Q: What does r2SCAN give for a defect pair of a H interstitial and a H interstitial in diamond (carbon) (charge 0, C3v symmetry, atom: the defect's H with the longer distance to its nearest C, with 2 C as neighbours)?
A: The C–H–C valence angle is 179 °.